CaAuAs (calcium gold arsenide), (112̄0)-oriented slab, about 11 Å thick (on the ordered crystal's own axes), with P for the outermost As by rev-vdW-DF2 => electron work function 4.1 eV
Ir₅Rh₄Co intermetallic (P4/mmm, #123) by GGA-PBEsol => density of states within about 0.4 eV of the Fermi energy 1.188 states/eV per atom, DOS spin polarization near EF -2.54 %, highest spin moment of any atom 1.199 Bohr magnetons
SrMg₂Y intermetallic (P4/mmm, #123), (110) surface, 8.4 Å film by r²SCAN => average nearest-neighbor distance ⟨dNN⟩ 3.296 Å, z_max − z_min of the slab's atomic positions 6.362 Å, minimum nearest-neighbour distance 3.177 Å
A-type yttria (P3̄m1, #164) by HSE => theoretical largest eigenvalue gap in the neighborhood of the Fermi level 5.750 eV, theoretical HOMO-LUMO energy gap ΔEHL 5.750 eV [experimental value: Y2O3 (Ia-3): band gap 5.6 eV (approximate value)]
Na₂MgSnSe₄ (sodium magnesium tin selenide) (I4̄, #82) by GGA-PBEsol (remark: without LO-TO splitting) => highest Γ-point phonon frequency 300 cm⁻¹
ZnSe (R3m), (11-20) surface, 6.0 Å film by DFT-LDA => theoretical VBM–CBM gap 2.4 eV [experimental value: bulk ZnSe (phase not stated): band gap 2.8 eV (77 K)]
MgCd₃Hg₂Te₆ (magnesium cadmium mercury telluride) (P1, #1), substitutional Ga impurity at the Hg site (GaHg) (site 1 of 2), 1 in 4 by r²SCAN => substitutional energy 0.3 eV
Mg6Pd8SbAs (P2/m) by GGA-PBEsol => E_f -0.6 eV atom⁻¹
AgInSe2 (R-3m), Au substituting for Ag, 1 in 7 by HSE => density of states within about 0.4 eV of the Fermi energy 0.159 states/eV per atom
Zr₂TiS₄Se₂ (Cm, #8) by HSE06+D3(BJ) => theoretical largest eigenvalue gap in the neighborhood of the Fermi level 1.036 eV, theoretical HOMO-LUMO energy gap ΔEHL 1.036 eV
NbPt₂Se₂STe₃ (Cm, #8) by HLE17 => density of states within about 0.4 eV of the Fermi energy 0.615 states/eV per atom
Sr₄Ca₃Zn₂ intermetallic (C2/m, #12), (010) surface, 6.3 Å film by WC => density of states within about 0.2 eV of the Fermi energy 0.824 states/eV per atom
TiRh₅Ga₄ intermetallic (P4/mmm, #123), (101) surface, 11.5 Å film by HSE => density of states within about 0.2 eV of the Fermi energy 0.338 states/eV per atom
zinc-blende aluminum arsenide (F4̄3m, #216), (110) surface, 10.0 Å film by PBEsol+SOC => ionization potential (IP) 5.3 eV [experimental value: AlAs (F-43m): ionisation energy 6 eV]
VSn2 (P6422), (0001) surface, 12.1 Å film by PBEsol+DMFT => largest lasting magnetic moment of any d shell in the paramagnetic regime 2.918 Bohr magnetons, largest unscreened (instantaneous) d-shell local moment 3.256 Bohr magnetons
Rh4Co (I4/mmm) by GGA-PBEsol => magnetic moment 0.4 μB/atom